Calculated properties

At the r²SCAN level, Zr3RuZn2 (P-3m1) shows a real part of the dielectric constant at a wavelength of 633 nm of -1.7 and an ε″(633 nm) of 24. According to r²SCAN, IrRu4Zr5 (P4/mmm) has a real part of the dielectric constant at a wavelength of 633 nm of 2.1 and an ε″(633 nm) of 20. According to r²SCAN, CrCo3N4 (I-42m) has a real part of the dielectric constant at a wavelength of 633 nm of -0.18 and an ε″(633 nm) of 20. According to r²SCAN+rVV10, LaYAu2Bi4 (P4mm) has a real part of the dielectric constant at a wavelength of 633 nm of -4.9 and an ε″(633 nm) of 26. According to r²SCAN, Sr2Cu4Sn3Ge (P-4m2) has a real part of the dielectric constant at a wavelength of 633 nm of -7.9 and an ε″(633 nm) of 8.6. At the r²SCAN level, PtCo2S4 (Fd-3m) shows a real part of the dielectric constant at a wavelength of 633 nm of 5.6 and an ε″(633 nm) of 20. At the r²SCAN level, Zr3Te (P21/m) shows a real part of the dielectric constant at a wavelength of 633 nm of 3.1 and an ε″(633 nm) of 21. According to r²SCAN, RuFeHf2 (P4/mmm) has a real part of the dielectric constant at a wavelength of 633 nm of 11 and an ε″(633 nm) of 19. According to r²SCAN, Ti7SiN8 (Fm-3m) has a real part of the dielectric constant at a wavelength of 633 nm of -9.8 and an ε″(633 nm) of 6.6. At the r²SCAN level, Al5Ag4Ca2 (Immm) shows a real part of the dielectric constant at a wavelength of 633 nm of -5.5 and an ε″(633 nm) of 17. At the r²SCAN level, InZrHf2C (P4/mmm) shows a real part of the dielectric constant at a wavelength of 633 nm of 14 and an ε″(633 nm) of 13. At the r²SCAN level, NH4AgBr3 (P-4m2) shows a real part of the dielectric constant at a wavelength of 633 nm of -0.52 and an ε″(633 nm) of 1.6. At the r²SCAN level, Cu2BaS3 (Immm) shows a real part of the dielectric constant at a wavelength of 633 nm of 0.23 and an ε″(633 nm) of 3.4. At the r²SCAN level, Zn4PtIr2 (Cmmm) shows a real part of the dielectric constant at a wavelength of 633 nm of -3.1 and an ε″(633 nm) of 14. According to r²SCAN, SnTi3B (Pm-3m) has a real part of the dielectric constant at a wavelength of 633 nm of 9.6 and an ε″(633 nm) of 19. According to r²SCAN, BiSc3PO (P21/m) has a real part of the dielectric constant at a wavelength of 633 nm of 11 and an ε″(633 nm) of 9.6.